First-principles data

BEEF-vdW run on monoclinic SnCu [P2₁/m, #11] finished: density of states within about 0.2 eV of the Fermi level = 0.384 states/eV per atom, mean Fermi velocity = 10.03 10⁵ m/s
MS2 run on tetragonal Ru₂TaSb [P4/mmm, #123] finished: density of states within about 0.2 eV of the Fermi level = 0.820 states/eV per atom, mean Fermi velocity = 3.862 10⁵ m/s
HSE run on tetragonal LiAu₃Y₄ [P4/mmm, #123] finished: density of states within about 0.2 eV of the Fermi level = 0.472 states/eV per atom
r²SCAN run on Mo2RuRh3Si2 [I4mm] finished: density of states within about 0.2 eV of the Fermi level = 0.453 states/eV per atom
rev-vdW-DF2 run on orthorhombic IrNiRu₂Sr₂As₄ [C222, #21] finished: density of states within about 0.2 eV of the Fermi level = 0.601 states/eV per atom
LDA run on orthorhombic V₅Si [Cmmm, #65], at 1.5 GPa finished: density of states within about 0.2 eV of the Fermi level = 0.997 states/eV per atom
PBEsol+D3(BJ) run on hexagonal Bi₂CuAgBa₂ [P6̄m2, #187] finished: density of states within about 0.2 eV of the Fermi level = 0.059 states/eV per atom
LAK run on cubic Lu₃MgC [Pm3̄m, #221] finished: density of states within about 0.2 eV of the Fermi level = 0.757 states/eV per atom